PBEsol run on ordered Ge₀.₅Si₂.₅N₄ (F4̄3m, #216), +0.8% uniaxial strain along [111] finished: lowest zone-center optical phonon frequency (negative if imaginary) = 280.4 cm⁻¹, mean κ_lat (T = 300 K) = 76.11 W m⁻¹ K⁻¹, κ_L (⊥ c, 300 K) = 75.75 W m⁻¹ K⁻¹, lattice thermal conductivity κ_L along c at 300 K = 76.82 W m⁻¹ K⁻¹, average κ_L at 300 K (isotopically pure) = 80.98 W m⁻¹ K⁻¹
Stillinger-Weber (force field) run on Hg3ZnS4 (Amm2), at 2 GPa finished: lowest zone-center optical phonon frequency (negative if imaginary) = 52.60 cm⁻¹
HSE06 run on IrPdCuAl intermetallic (F4̄3m, #216), +0.5% uniaxial strain along [110] finished: lowest zone-center optical phonon frequency (negative if imaginary) = 157.9 cm⁻¹
PBEsol run on ordered AlP₀.₈As₀.₂ (Imm2, #44) finished: lowest zone-center optical phonon frequency (negative if imaginary) = 87.07 cm⁻¹
r2SCAN run on bismuth oxide Bi₄O₇ (P1̄, #2), -2% biaxial strain in the (001) plane finished: lowest zone-center optical phonon frequency (negative if imaginary) = 53.54 cm⁻¹, ⟨ε_∞⟩ = 6.157, directionally averaged long-wavelength refractive index = 2.481
r2SCAN run on TiAgF6 (P-1), +1.5% biaxial strain in the (001) plane, other dimensions held finished: lowest zone-center optical phonon frequency (negative if imaginary) = 83.88 cm⁻¹
r2SCAN run on CuIn₂SnBi intermetallic (P3m1, #156) finished: lowest zone-center optical phonon frequency (negative if imaginary) = 45.19 cm⁻¹
HSE06+D3 run on SnAs₂O₆F₂ (P3̄m1, #164) finished: lowest zone-center optical phonon frequency (negative if imaginary) = -121.1 cm⁻¹